Calculated properties

MgO (space group Fm-3m), N on O's site next to Na on Mg's site, charge 0, spin 1, about C2v symmetry, nucleus: Mg with 5 O at 1.99 to 2.09 Å and 1 N at 2.19 Å, 2.19 Å from the atom with the most spin | r2SCAN on HSE06 geometries | ²⁵Mg nuclear quadrupole coupling constant 1.73 MHz | N↑ − N↓ in the atom's Voronoi cell 0.025 electrons